Task: estimate the r²SCAN+rVV10 result for C17H12ClNO (P-1).
Answer: mean C Bader volume 10.4 Å³, mean H Bader volume 6.2 Å³, mean O Bader volume 16.2 Å³, mean N Bader volume 14.2 Å³ and mean Cl Bader volume 30.4 Å³

Task: estimate the r²SCAN+rVV10 result for Ti3Cs4S14 (C2/c).
Answer: mean Cs Bader volume 36.9 Å³, mean Ti Bader volume 8.9 Å³ and mean S Bader volume 27.5 Å³

Task: estimate the r2SCAN result for V2O11Se3 (P21/c).
Answer: mean V Bader volume 6.7 Å³, mean Se Bader volume 14.9 Å³ and mean O Bader volume 14.8 Å³

Task: estimate the r²SCAN+rVV10 result for Gd2K2Sb2Se9 (C2/m).
Answer: mean K Bader volume 20.9 Å³, mean Gd Bader volume 17.1 Å³, mean Sb Bader volume 23.2 Å³ and mean Se Bader volume 32.6 Å³

Task: estimate the r2SCAN result for AgY2Ge (P21/m).
Answer: mean Y Bader volume 17.6 Å³, mean Ag Bader volume 29.2 Å³ and mean Ge Bader volume 31.6 Å³

Task: estimate the r2SCAN result for CuPd4Sr2Si3 (P-4m2).
Answer: mean Sr Bader volume 17.3 Å³, mean Pd Bader volume 21.4 Å³, mean Cu Bader volume 14.6 Å³ and mean Si Bader volume 16.7 Å³

Q: What does r2SCAN give for AlAgBa2 (P21/m)?
A: The mean Ba Bader volume is 35.0 Å³, the mean Ag Bader volume is 41.0 Å³ and the mean Al Bader volume is 37.1 Å³.

Q: What does r2SCAN give for NiPd6Cu2 (Fmmm)?
A: The mean Ni Bader volume is 10.8 Å³, the mean Pd Bader volume is 15.3 Å³ and the mean Cu Bader volume is 10.8 Å³.

Q: What does r2SCAN give for Cu6AsSe2 (C2/c)?
A: The mean Cu Bader volume is 13.0 Å³, the mean As Bader volume is 19.0 Å³ and the mean Se Bader volume is 23.7 Å³.

Q: What does r2SCAN give for Ti2MnIr2CuGa2 (P-4m2)?
A: The mean Ti Bader volume is 9.4 Å³, the mean Mn Bader volume is 12.1 Å³, the mean Ir Bader volume is 21.9 Å³, the mean Cu Bader volume is 12.5 Å³ and the mean Ga Bader volume is 12.8 Å³.

Task: estimate the r2SCAN result for Ca5GeSi2 (I4/mcm).
Answer: mean Ca Bader volume 16.4 Å³, mean Ge Bader volume 58.2 Å³ and mean Si Bader volume 38.3 Å³

Task: estimate the r²SCAN+rVV10 result for IrIn6Cl10 (P-1).
Answer: mean In Bader volume 19.1 Å³, mean Ir Bader volume 26.2 Å³ and mean Cl Bader volume 31.4 Å³

Task: estimate the r2SCAN result for Nb2Ti2C3 (C2/m).
Answer: mean Ti Bader volume 9.0 Å³, mean Nb Bader volume 14.8 Å³ and mean C Bader volume 12.3 Å³

Task: estimate the r2SCAN result for GaIr6Fe (P4/mmm).
Answer: mean Fe Bader volume 8.9 Å³, mean Ir Bader volume 15.6 Å³ and mean Ga Bader volume 9.5 Å³

Q: What does r2SCAN give for NiNbTaP (P21/m)?
A: The mean Ta Bader volume is 14.2 Å³, the mean Nb Bader volume is 14.1 Å³, the mean Ni Bader volume is 13.2 Å³ and the mean P Bader volume is 15.9 Å³.

Task: estimate the r2SCAN result for NiNdGe2 (Cmcm).
Answer: mean Nd Bader volume 19.7 Å³, mean Ni Bader volume 14.3 Å³ and mean Ge Bader volume 20.1 Å³

Task: estimate the r²SCAN+rVV10 result for SrLaSe2F (P4/nmm).
Answer: mean Sr Bader volume 18.2 Å³, mean La Bader volume 22.6 Å³, mean Se Bader volume 38.3 Å³ and mean F Bader volume 13.9 Å³

Task: estimate the r2SCAN result for CoSc4Ge8 (Pmm2).
Answer: mean Sc Bader volume 11.4 Å³, mean Co Bader volume 13.9 Å³ and mean Ge Bader volume 21.4 Å³

Task: estimate the r2SCAN result for Co5Mn3 (Cmmm).
Answer: mean Mn Bader volume 10.7 Å³ and mean Co Bader volume 12.1 Å³

Q: What does r2SCAN give for AuNiFe2 (P4/mmm)?
A: The mean Fe Bader volume is 11.0 Å³, the mean Ni Bader volume is 11.7 Å³ and the mean Au Bader volume is 18.5 Å³.

Task: estimate the r2SCAN result for Ga2ScLa3 (Ibam).
Answer: mean La Bader volume 28.3 Å³, mean Sc Bader volume 15.8 Å³ and mean Ga Bader volume 36.5 Å³

Q: What does r²SCAN+rVV10 give for Ag5YBa2Se6 (C2/m)?
A: The mean Ag Bader volume is 20.6 Å³, the mean Ba Bader volume is 26.7 Å³, the mean Y Bader volume is 15.5 Å³ and the mean Se Bader volume is 30.3 Å³.

Task: estimate the r2SCAN result for defect chalcopyrite Ga2CdS4.
Answer: mean Cd Bader volume 20.0 Å³, mean Ga Bader volume 12.5 Å³ and mean S Bader volume 28.7 Å³

Task: estimate the r2SCAN result for K3TlI6O18 (P-1).
Answer: mean K Bader volume 19.6 Å³, mean Tl Bader volume 15.8 Å³, mean I Bader volume 16.5 Å³ and mean O Bader volume 16.6 Å³